Computed values

Calculations on Er(IO3)3 (space group P21/c) with r2SCAN meta-GGA yield a 5d orbital population per Er atom (occupied states) of 1.2, an occupied Er 5d band centre relative to the VBM of -3.20 eV, a 5p orbital population per I atom (occupied states) of 2.2, an occupied I 5p band centre relative to the VBM of -4.90 eV, a 2p orbital population per O atom (occupied states) of 4.9 and an occupied O 2p band centre relative to the VBM of -2.13 eV.
With r2SCAN+U, we obtain for CoLiGeO4 (space group Imma) a 2p orbital population per O atom (occupied states) of 5.0 and an occupied O 2p band centre relative to the VBM of -2.88 eV.